First-principles data

Calculations on F_C-B_Si in 4H-SiC (4H polytype, charge +1, spin 1/2, on the hexagonal site of Si and the quasi-cubic site of C, about C1 symmetry, nucleus: Si with 4 C at 1.88 to 1.89 Å, 2.9 Å from the atom with the most spin) with HSE06 hybrid DFT (remark: this charge is never the stable one) yield a site spin magnetisation (Voronoi-cell integration) of 0.029 electrons, a s-projected spin magnetization within the atom's PAW sphere of 0.005 electrons, an integrated p spin density inside the atomic PAW sphere of 0.005 electrons and an integrated d spin density inside the atomic PAW sphere of 0.005 electrons. Calculations on Si_i-Bi_Si in Si (charge 0, spin 1/2, about Cs symmetry, nucleus: Si with 4 Si at 2.29 to 2.45 Å and 1 Bi at 3.06 Å, part of the defect, 3.06 Å from the atom with the most spin) with PBEsol on HSE06 geometries yield a site spin magnetisation (Voronoi-cell integration) of 0.048 electrons. With r²SCAN on HSE06 geometries, we obtain for Mg on Si's site next to Sn on Si's site in α-quartz SiO2 in P3221 (charge -1, spin 1/2, about C1 symmetry, nucleus: Sn with 4 O at 1.90 to 1.93 Å, part of the defect, 1.93 Å from the atom with the most spin) (remark: HSE06, which gave the structure, may spread the hole too far) a site spin magnetisation (Voronoi-cell integration) of -0.006 electrons. Calculations on Ga_As-B_Ga in GaAs (charge -1, spin 1/2, about Cs symmetry, nucleus: Ga with 1 Ga at 2.43 Å and 3 As at 2.48 to 2.50 Å, 2.43 Å from the atom with the most spin) with PBEsol on HSE06 geometries yield a site spin magnetisation (Voronoi-cell integration) of 0.007 electrons. With HSE06 hybrid DFT, we obtain for Si_Ge-N_Ge in Ge (at the measured lattice, charge 0, spin 1/2, about Cs symmetry, nucleus: Ge with 4 Ge at 2.44 to 2.45 Å, 2.44 Å from the atom with the most spin) a site spin magnetisation (Voronoi-cell integration) of 0.042 electrons, a s-projected spin magnetization within the atom's PAW sphere of 0.001 electrons, an integrated p spin density inside the atomic PAW sphere of 0.011 electrons and an integrated d spin density inside the atomic PAW sphere of 0.004 electrons. With PBEsol on HSE06 geometries, we obtain for Cu_i-N_O in baddeleyite-type HfO2 (charge -1, spin 1/2, on the O site with 4 Hf at a mean 2.20 Å, about C1 symmetry, nucleus: Hf with 7 O at 2.07 to 2.29 Å and 1 Cu at 2.68 Å, 2.68 Å from the atom with the most spin) (remark: this charge is never the stable one) a site spin magnetisation (Voronoi-cell integration) of 0.142 electrons. With HSE06 hybrid DFT, we obtain for Ti_Zr-N_O in monoclinic ZrO2 (charge 0, spin 1/2, on the O site with 3 Zr at a mean 2.09 Å, about C1 symmetry, nucleus: Zr with 6 O at 2.03 to 2.28 Å and 1 N at 2.24 Å, 2.24 Å from the atom with the most spin) (remark: this charge is never the stable one) a site spin magnetisation (Voronoi-cell integration) of -0.007 electrons, a s-projected spin magnetization within the atom's PAW sphere of -0.002 electrons and an integrated d spin density inside the atomic PAW sphere of -0.008 electrons. With DD-PBE0 on HSE06 geometries, we obtain for H_i-Al_Ti in rutile (TiO2) (charge -1, spin 1/2, about C1 symmetry, nucleus: Al with 6 O at 1.87 to 1.97 Å, part of the defect, 3.49 Å from the atom with the most spin) a site spin magnetisation (Voronoi-cell integration) of 0.000 electrons. With HSE06 hybrid DFT, we obtain for the Ag_Si defect in beta-Si3N4 in P63/m, no. 176 (charge -1, spin 1, about Cs symmetry, nucleus: Si with 4 N at 1.67 to 1.74 Å, 3.2 Å from the atom with the most spin) a site spin magnetisation (Voronoi-cell integration) of 0.003 electrons, a s-projected spin magnetization within the atom's PAW sphere of -0.001 electrons and an integrated d spin density inside the atomic PAW sphere of 0.005 electrons. With DD-PBE0 on HSE06 geometries, we obtain for Ca on Al's site next to Ga on Al's site in wurtzite AlN in P63mc (charge +1, spin 1, about C1 symmetry, nucleus: Ca with 5 N at 2.16 to 2.86 Å, part of the defect, 2.22 Å from the atom with the most spin) a site spin magnetisation (Voronoi-cell integration) of 0.099 electrons. Calculations on Ca on Ga's site next to Mn on Ga's site in wurtzite GaN in P63mc (charge 0, spin 3/2, about Cs symmetry, nucleus: Ga with 4 N at 1.93 to 1.95 Å, 3.23 Å from the atom with the most spin, mean of 2 alike) with DD-PBE0 on HSE06 geometries yield a site spin magnetisation (Voronoi-cell integration) of 0.014 electrons. With DD-PBE0 on HSE06 geometries, we obtain for H_i-Al_Si in hafnon (HfSiO4) (charge -1, spin 1/2, about C1 symmetry, nucleus: Hf with 8 O at 2.11 to 2.27 Å, 4.17 Å from the atom with the most spin) (remark: this charge is never the stable one) a site spin magnetisation (Voronoi-cell integration) of 0.006 electrons. With r²SCAN on HSE06 geometries, we obtain for V_Si-Sn_Ge in zinc blende SiGe (an ordered alloy, charge 0, spin 1, about C3v symmetry, nucleus: Si with 4 Ge at 2.40 Å, 6.09 Å from the atom with the most spin, mean of 6 alike) (remark: the ground state is unsure; probably depends on the cell's size) a site spin magnetisation (Voronoi-cell integration) of 0.014 electrons. Calculations on Ga_Sn-Al_Sn in tetragonal rutile SnO2 (charge -1, spin 1/2, about Cs symmetry, nucleus: Sn with 6 O at 2.06 to 2.09 Å, 4.75 Å from the atom with the most spin) with HSE06 hybrid DFT yield a site spin magnetisation (Voronoi-cell integration) of -0.001 electrons. With r²SCAN on HSE06 geometries, we obtain for V_C-N_C in cubic diamond (C) (charge 0, spin 1/2, about Cs symmetry, nucleus: C with 4 C at 1.53 to 1.55 Å, 4.41 Å from the atom with the most spin) (remark: may be spin-contaminated) a site spin magnetisation (Voronoi-cell integration) of -0.034 electrons. Calculations on N_O-N_O in hexagonal La2O3 in P-3m1, no. 164 (charge +2, spin 1, on the O site with 6 La at a mean 2.73 Å and the O site with 4 La at a mean 2.39 Å, about Cs symmetry, nucleus: O with 4 La at 2.36 to 2.42 Å, 3.15 Å from the atom with the most spin, mean of 2 alike) with r²SCAN on HSE06 geometries yield a site spin magnetisation (Voronoi-cell integration) of 0.016 electrons. With PBEsol on HSE06 geometries, we obtain for the Mo_In defect in bixbyite In2O3 in Ia-3, no. 206 (charge +1, spin 1, on the In site with 6 O at a mean 2.19 Å, about C2 symmetry, nucleus: Mo with 6 O at 2.01 to 2.16 Å, part of the defect and with the most spin) a site spin magnetisation (Voronoi-cell integration) of 1.320 electrons. With HSE06 hybrid DFT, we obtain for N on O's site next to W on Hf's site in HfZrO4 in Pc (polar orthorhombic phase, Hf and Zr in alternate (001) planes, charge -1, spin 1, on the O site with 2 Hf and 2 Zr at a mean 2.19 Å, about C1 symmetry, nucleus: Hf with 6 O at 2.06 to 2.24 Å and 1 N at 2.19 Å, 3.42 Å from the atom with the most spin) a site spin magnetisation (Voronoi-cell integration) of 0.010 electrons, a s-projected spin magnetization within the atom's PAW sphere of 0.001 electrons, an integrated p spin density inside the atomic PAW sphere of 0.001 electrons and an integrated d spin density inside the atomic PAW sphere of 0.009 electrons. With r²SCAN on HSE06 geometries, we obtain for the V_Zr defect in ZrSiO4 in I41/amd, no. 141 (charge -1, spin 1/2, about C1 symmetry, nucleus: Si with 4 O at 1.63 Å, 3.47 Å from the atom with the most spin) (remark: this charge is never the stable one; the state is in doubt) a site spin magnetisation (Voronoi-cell integration) of 0.000 electrons. Calculations on Zn_Ga-Cd_Ga in GaP (charge -1, spin 1/2, about Cs symmetry, nucleus: P with 3 Ga at 2.34 to 2.36 Å and 1 Zn at 2.39 Å, 3.69 Å from the atom with the most spin) with PBEsol on HSE06 geometries yield a site spin magnetisation (Voronoi-cell integration) of 0.092 electrons. Calculations on P_Ge-Al_Ge in α-quartz GeO2 (charge +1, spin 1/2, about C1 symmetry, nucleus: Al with 4 O at 1.69 to 1.85 Å, part of the defect, 1.85 Å from the atom with the most spin) with r²SCAN on HSE06 geometries (remark: HSE06, which gave the structure, may spread the hole too far) yield a site spin magnetisation (Voronoi-cell integration) of -0.014 electrons.